{"compound": "YSi3", "space_group": "I4/mmm, tetragonal", "system": "vanadium incorporated on the Y sublattice (site 2 of 2), 1 in 8", "method": "DFT (PBEsol)", "remark": "doubtful", "substitution energy [eV]": 2.88}
{"compound": "HfTa2N", "space_group": "P4/nmm", "system": "Mo substituting for Hf, 1 in 8", "method": "BEEF-vdW", "remark": "doubtful: it includes the strain energy of another functional's geometry", "substitution energy [eV]": 2.41}
{"compound": "ZrGaAl", "space_group": "Pnma", "system": "neutral Zr interstitial, 24-atom cell", "method": "HSE06 hybrid DFT", "density of states within about 0.4 eV of the Fermi level [states/eV per atom]": 0.350}
{"compound": "PdCl2 (palladium dichloride)", "system": "neutral missing Pd atom (v_Pd) in a sheet, 36-atom cell, Pd-rich", "method": "r2SCAN meta-GGA", "formation energy [eV]": 2.33}
{"compound": "Nb6Mo5Al", "space_group": "Immm, orthorhombic", "system": "(001)-oriented surface, 13.6 Å film", "method": "r2SCAN+SOC", "work function [eV]": 4.75}
{"compound": "Mo2Ir5Pt", "space_group": "Amm2, orthorhombic", "system": "Nb incorporated on the Mo sublattice (Nb_Mo) (site 2 of 2), 1 in 8", "method": "GAM", "density of states within about 0.4 eV of the Fermi level [states/eV per atom]": 0.759}
{"compound": "TaIr2Cu", "space_group": "I4/mmm, tetragonal", "system": "Pd incorporated on the Ir sublattice (Pd_Ir), 1 in 16", "method": "r2SCAN+D3(BJ)-ATM", "substitution energy [eV]": 0.04}
{"compound": "LaAuO3", "space_group": "P2_1/m, monoclinic", "system": "(100)-oriented surface, 11.4 Å film", "method": "r2SCAN+rVV10", "surface energy [J/m2]": 0.85}
{"compound": "NaAuSe2", "space_group": "P21/c", "system": "(010) surface, 8.4 Å film", "method": "r2SCAN meta-GGA", "surface energy [J/m2]": 0.65}
{"compound": "MgGa2GeN4", "space_group": "I-42m", "method": "PET-OMat-S (machine-learned potential)", "bulk modulus [GPa]": 155}
{"compound": "Sr2Au4InSn3", "space_group": "C222, orthorhombic", "system": "Ga incorporated on the Au sublattice (Ga_Au) (site 2 of 3), 1 in 12", "method": "DFT (PBEsol)", "substitution energy [eV]": 0.21}
{"compound": "LiAg3Hg2Si2Se8", "space_group": "P1", "method": "PET-MAD-S 1.6 (machine-learned potential)", "bulk modulus [GPa]": 44}
{"compound": "Cd7ZnSe5Te3", "space_group": "Pm", "system": "neutral Te interstitial, 32-atom cell, from the pure elements", "method": "DFT-LDA", "remark": "doubtful: it includes the strain energy of another functional's geometry", "formation energy [eV]": 1.59}
{"compound": "U3H2O10", "space_group": "P-1, triclinic", "system": "F incorporated on the O sublattice (F_O) (site 5 of 5), 1 in 20", "method": "r2SCAN meta-GGA", "substitution energy [eV]": -0.87}
{"compound": "Ba2BiI", "space_group": "R-3m", "method": "r2SCAN meta-GGA", "formation energy [eV/atom]": -1.65}
{"compound": "Ga8PAs5Sb2", "space_group": "Pmm2, orthorhombic", "system": "Ge incorporated on the As sublattice (Ge_As) (site 2 of 3), 1 in 10", "method": "r2SCAN meta-GGA", "lattice constant a [Å]": 4.055, "lattice constant b [Å]": 8.137, "lattice constant c [Å]": 11.59, "mean distance from the doped site to its 4 nearest neighbours [Å]": 2.425, "change in volume per atom [%]": -0.072}
{"compound": "Ti4InSiC2", "space_group": "P-6m2", "system": "Ge substituting for C, 1 in 8", "method": "r2SCAN+SOC", "density of states within about 0.4 eV of the Fermi level [states/eV per atom]": 0.413}
{"compound": "ilmenite-type nickel titanium oxide", "system": "P incorporated on the O sublattice (P_O), 1 in 24", "method": "DD-r2SCANH", "remark": "not the ground state", "theoretical widest gap near the Fermi level [eV]": 1.684, "theoretical gap between filled and empty levels [eV]": 1.684, "net spin moment of the cell [μB]": 15, "largest spin moment on one atom [μB]": 1.730}
{"compound": "Ba3Sr3Mg2", "space_group": "Immm", "system": "(010) surface, 8.9 Å film", "method": "r2SCAN meta-GGA", "mean distance to the nearest neighbour [Å]": 3.807, "distance between the film's outermost nuclei [Å]": 6.311, "shortest distance between two atoms [Å]": 3.565}
{"compound": "Sn4GeS5Se5", "space_group": "Cm, monoclinic", "system": "nanosheet, 1 layer", "method": "PBEsol+D3(BJ)", "remark": "doubtful", "ionization energy [eV]": 6.19}
{"compound": "Ta4Nb4Mo", "space_group": "I4/mmm, tetragonal", "system": "(100)-oriented surface, 9.8 Å film", "method": "r2SCAN+SOC", "density of states within about 0.2 eV of the Fermi level [states/eV per atom]": 0.939}
{"compound": "CrOCl (chromium(III) oxide chloride)", "space_group": "Pmmn, orthorhombic", "expt.": "band gap = 2.8 eV", "method": "LDA+U", "theoretical band gap [eV]": 1.13}
{"compound": "CaScCu2Ga2", "space_group": "P-3m1, trigonal", "method": "r2SCAN meta-GGA", "density of states within about 0.2 eV of the Fermi level [states/eV per atom]": 0.427}
{"compound": "triclinic cupric tungstate", "system": "(100)-oriented surface, 13.9 Å film", "method": "r2SCAN meta-GGA", "remark": "not the ground state", "electron affinity [eV]": 5.35}